First-principles data

Crystal, Symmetry, Case, Method, Remark, Result
La₂AuAs₂O, C2/m, holes in the valence band, r2SCAN + SOC, "The undoped crystal's own electrons and holes change the coefficient by 10 μV/K or more up to 10¹⁹ per cm³ at 300 K, up to 10²⁰ at 600 K and up to 10²⁰ at 900 K, and the second set's often at heavier doping and lower temperature too. Those values, of which some even have their sign reversed, hang on the gap, and on giving electrons and holes the same relaxation time. r2SCAN usually makes a gap too narrow. HSE06 gives these bands a gap of 0.27 eV", Seebeck coefficient S at T = 600 K and doping concentration 1e+18 cm⁻³ -18 μV/K; Seebeck coefficient S at T = 600 K and doping concentration 1e+19 cm⁻³ 43 μV/K; Seebeck coefficient S at T = 600 K and doping concentration 1e+20 cm⁻³ 136 μV/K
Cd₃BeTe₄, P-43m, free carriers (electrons), HSE06 + SOC, -, Seebeck coefficient S at T = 600 K and doping concentration 1e+18 cm⁻³ -327 μV/K; Seebeck coefficient S at T = 600 K and doping concentration 1e+19 cm⁻³ -148 μV/K; Seebeck coefficient S at T = 600 K and doping concentration 1e+20 cm⁻³ -53 μV/K
ScSeS, C2/m, free carriers (electrons), HSE06 + SOC, -, Seebeck coefficient S at T = 600 K and doping concentration 1e+18 cm⁻³ -570 μV/K; Seebeck coefficient S at T = 600 K and doping concentration 1e+19 cm⁻³ -373 μV/K; Seebeck coefficient S at T = 600 K and doping concentration 1e+20 cm⁻³ -186 μV/K; Seebeck coefficient S at T = 600 K and doping concentration 1e+21 cm⁻³ -59 μV/K
Mg3Ga2S6, R3, electrons, HSE06 + SOC, -, Seebeck coefficient S at T = 600 K and doping concentration 1e+18 cm⁻³ -449 μV/K; Seebeck coefficient S at T = 600 K and doping concentration 1e+19 cm⁻³ -256 μV/K; Seebeck coefficient S at T = 600 K and doping concentration 1e+20 cm⁻³ -97 μV/K